DFT results

When MeCHO adsorbed on bare Cu2O(111) (not dissociated, surface concentration 0.81E14 cm-2) is calculated with r²SCAN+rVV10 (remark: distant slab atoms move, so it may depend on the cell's size; the surface is metastable, as it has a lower form), the shortest interfacial O-Cu bond, adsorbate O to substrate Cu is 1.87 angstrom, the largest adsorption-induced change in C-O bond length is 0.030 angstrom, the largest change in C-C bond length on adsorption is -0.020 angstrom and the largest adsorption-induced change in C-H bond length is -0.011 angstrom.
We ran rev-vdW-DF2 on MeCHO adsorbed on bare Cu(111) (not dissociated, surface concentration 1.14E14 cm-2) and found that its shortest interfacial O-Cu bond, adsorbate O to substrate Cu is 2.19 angstrom.